Computed values

ωB97M-V/SMD//B3LYP-D4 predicts that Si-N cleavage by F⁻(aq) + NH$_{4}$⁺(aq) in Si(NH$_{2}$)(OH)$_{2}$-NHSiH$_{3}$ (SiN cluster model) (microsolvated by 3 additional H2O, c(preassociated etchant) = 1 mol/L, associative path) (remark: this method missed its lab check) has a Gibbs energy ΔG of the post-reactive complex relative to the reactants at infinite separation (25 °C) of -42.9 kJ mol⁻¹.